Computed values

formula	symmetry	case	functional	remark	net moment [μB/atom]	expt.
GdSb2O4Cl	P4/mmm, tetragonal	-	HSE06 hybrid DFT	-	0.88	-
TaRuAgO6	P312, trigonal	-	optB88-vdW	-	0.16	-
cadmium ferrite (CdFe2O4)	Imma, orthorhombic	-	DFT-LDA	-	0.01	-
CrCo	Pm-3m	-	r²SCAN-L	doubtful	1.51	-
FeVSb2O8F2	P-1, triclinic	in the unit cell of FeVP2O8F2	DFT (PBEsol)	-	0.21	-
Ag2CoSiTe4	I-42m	+2.4% biaxial strain in the (001) plane, other dimensions held	vdW-DF-cx	-	0.37	-
CdCr2VO6	R3, rhombohedral	-	HSE06 hybrid DFT	-	0.70	-
cubic Heusler Mn3Ga	-	-	r2SCAN meta-GGA	not the ground state	1.62	Mn3Ga (cubic D0_3, Fm-3m): saturation moment per atom 0.133 μB (film, 300 K, on V-buffered MgO, possible atomic disorder)
A-dysprosium oxide	-	in the unit cell of Pm2O3	HSE06 hybrid DFT	-	2.00	-
V3Co4Si	Pmmm, orthorhombic	-	r2SCAN meta-GGA	-	0.87	-
Ba4NiTaO8	Cmmm	-	r2SCAN meta-GGA	-	0.07	-
ZrVSi2O7	C2, monoclinic	ferromagnetic order	revTPSS	-	0.27	-
Cs2FeBrF6	I4/mmm, tetragonal	-	HSE12	-	0.50	-
SrFe2O6	P-31m, trigonal	-	r2SCAN meta-GGA	not the ground state	0.67	-
Mn2Hg2STe3	R3m, rhombohedral	-	DFT (PBEsol)	not the ground state	1.22	-
Ba3Mn2FeO9	P3m1, trigonal	-	TM	-	0.27	-
FeCo2Ni2	R3m	-0.75% biaxial strain in the (0001) plane	HSE06 hybrid DFT	-	1.78	-
MnCo2Ge	Fm-3m	-1.5% biaxial strain in the (001) plane	r2SCAN meta-GGA	-	1.25	unstrained MnCo2Ge (L2_1, Fm-3m): saturation moment per atom 1.21 μB
Zr2CrMnCo2	Cmcm	-	DFT (PBEsol)	doubtful	0.16	-
Sr2Mn4PbSi3	Amm2, orthorhombic	in the unit cell of Sr2Mn4Si3Ge	r2SCAN meta-GGA	-	0.86	-
Co5Ir	P4/mmm	-1.5% biaxial strain in the (001) plane	DFT (PBEsol)	-	1.28	-
PuRuB4	Cmmm, orthorhombic	-	r2SCAN meta-GGA	not the ground state	0.79	-
Y2Mn3FeSi4	P-4m2	+1.5% shear strain between [001] and [110]	DFT (PBEsol)	-	0.60	-
ZrCrSe4	P2/m, monoclinic	-	vdW-DF-C09	-	0.38	-